Computed values

TASK on r2SCAN geometries predicts that InAs:Zr (F-43m, N_Zr = 5.6×10²⁰ cm⁻³, 3.12% of In sites) (periodic array of neutral dopants, at the undoped r2SCAN+rVV10 lattice, site symmetry 222, no spin-orbit coupling) (remark: not checked against measurements; another form is close in energy, and other methods may prefer it; dopant states pin the Fermi level, so the carrier count is an estimate) has a centroid of the lowest majority-spin Zr d-derived conduction-band level above the VBM of 1.21 eV, a bottom of the lowest majority-spin Zr d level in the conduction band, above the valence band edge of 1.18 eV, a top of the lowest spin-majority Zr d-derived band in the CB, measured from the VBM of 1.27 eV, an occupation of the lowest conduction-band Zr d level in the majority spin channel of 92 % and a Zr weight of the lowest majority-spin Zr d level in the conduction band of 69 %.